Calculated properties

PET-OMAD-S (machine-learned potential) predicts that a Sb dopant on a Si site (site 1 of 2) in strontium calcium gold silicide SrCaAuSi3 (No. 69) (site fraction 1/12) has a substitution energy of 0.46 eV.
HSE06+D3(BJ) predicts that a Sb dopant on a Ta site in tantalum sulfide TaS2 (No. 166) (site fraction 1/8) has a substitution energy of 3.91 eV.
SOGGA predicts that a S dopant on a Cl site in PbFCl-type ClGdO (site fraction 1/8) (remark: doubtful: it includes the strain energy of another functional's geometry) has a substitution energy of 2.93 eV.
LDA gives a substitutional Be impurity (site 1 of 2) in graphite (C) (No. 194) (site fraction 1/48) (remark: doubtful: it includes the strain energy of another functional's geometry) a substitution energy of 5.60 eV.
SevenNet-l3i5+D3(BJ) (machine-learned potential) predicts that a Ge dopant on an As site (site 4 of 4) in AlAs4Ga7P4 (No. 156) (site fraction 1/12) has a substitution energy of 0.90 eV.
HSE predicts that a Hg dopant on a Zn site (site 3 of 3) in magnesium cadmium zinc telluride MgCd2Zn3Te6 (No. 6) (site fraction 1/12) has a substitution energy of 0.59 eV.
LDA gives a Li dopant on a Cu site in stannite-type Cu2Se4SnZn (site fraction 1/10) (remark: doubtful: it includes the strain energy of another functional's geometry) a substitution energy of -1.66 eV.
HSE gives a Si dopant on a Ge site (next to 4 Ge and 4 Zr) in zirconium gold germanide ZrAuGe2 (No. 129) (site fraction 1/16) a substitution energy of 0.09 eV.
HSE gives an Au dopant on an Ag site in silver cadmium gallium sulfide AgCd2GaS4 (No. 31) (site fraction 1/4) a substitution energy of 0.73 eV.
SevenNet-l3i5+D3(BJ) (machine-learned potential) predicts that a N dopant on an O site (next to 2 Al, 1 Mg and 1 Zn) in magnesium zinc aluminum oxide MgZnAl4O8 (No. 160) (site fraction 1/16) has a substitution energy of 5.59 eV.
r2SCAN+D3(BJ) predicts that Sn substituting for In (site 2 of 2) in In2GaAl3P6 (Pm) (1 in 4) has a substitution energy of 1.49 eV.
r²SCAN gives a Sb dopant on a Nb site in AlCNb2 MAX phase (site fraction 1/16) a substitution energy of 4.94 eV.